Calculated properties

Ga3PBi2 [Imm2, orthorhombic]; r²SCAN; calculated band gap 0.00 eV
Mn4Se3Te, freestanding sheet, uniaxial strain ε_xx = +1.5%, x ∥ shortest lattice vector; GGA-PBEsol; calculated band gap 0.00 eV